RS-DDH predicts that V2CaO6 (space group C2/m, No. 12) (ε_biax = -1.5% in the (001) plane) has a computed E_g of 5.4 eV.
HSE12s gives GaAl4P4As (space group Imm2, No. 44) a computed min. direct gap of 2.292 eV.
PET-OMat-S (machine-learned potential) predicts that Cu5Ga (space group Cmmm) (+1% biaxial strain in the (001) plane) has a lowest Γ-point phonon frequency excluding acoustic modes (imaginary reported as negative) of 122.7 cm⁻¹.
GAM gives Ba2ZnO2ClBr (space group I4mm) a computed E_g of 1.6 eV.
r²SCAN+D3(BJ)-ATM gives SnGa2MgN4 (space group I-42m, No. 121) an E_form of -0.6 eV atom⁻¹.
BEEF-vdW predicts that Ge7Si3 (space group R3m, No. 160) has a computed min. direct gap of 0.369 eV.
PBEsol gives Ga4Zn2InMgBa2 (space group C222, No. 21) (remark: doubtful) an electronic DOS in a window of about ±0.2 eV centered on the Fermi energy of 0.416 states/eV per atom.
HSE06 gives GaHg2Ca3 (space group P4/mmm, No. 123) (constrained to the Ca3Ag2Ga lattice) an electronic DOS in a window of about ±0.2 eV centered on the Fermi energy of 0.466 states/eV per atom.
RPA@r²SCAN gives BaRbAs (space group F-43m, No. 216) an E_form of -0.9 eV atom⁻¹.
HSE06 predicts that YLaCa2 (space group P4mm, No. 99) has an electronic DOS in a window of about ±0.2 eV centered on the Fermi energy of 1.211 states/eV per atom, a Fermi velocity averaged over the Fermi surface of 1.581 10⁵ m/s, a G_H of 11.88 GPa, a Young's modulus (Voigt–Reuss–Hill average) of 30.25 GPa, an elastic tensor component C11 of 44.06 GPa and an elastic tensor component C12 of 4.77 GPa.
optB88-vdW predicts that SnZnAu2SeTe3 (space group Cm, No. 8) has an electronic DOS in a window of about ±0.2 eV centered on the Fermi energy of 0.198 states/eV per atom.
mTASK predicts that CaSiN2 (space group I-42d, No. 122) (remark: doubtful) has a reciprocal of the direction-averaged inverse hole effective mass of 1.311 m_0.
r2SCAN gives MoZnN2 (space group P6_3mc, No. 186) (ε_biax = +3% in the (10-10) plane) a mean atomic volume of 11 Å^3/atom.
SOGGA predicts that Pd3Co (space group P4/mmm, No. 123) (+2% biaxial strain in (001), no Poisson relaxation) has a total magnetic moment per atom of 0.7 μB/atom. Measurements on unstrained Pd3Co (phase not stated) find a saturation moment per atom of 0.84 μB.
PET-OMAD-S (machine-learned potential) predicts that AlGa3PAs3 (space group Pmm2, No. 25) (remark: without LO-TO splitting) has a highest-frequency Γ mode without LO–TO splitting of 406 cm⁻¹.
MS-B86bl predicts that Ga2Ag2LaSr (space group P-3m1, No. 164) has an electronic DOS in a window of about ±0.2 eV centered on the Fermi energy of 0.868 states/eV per atom.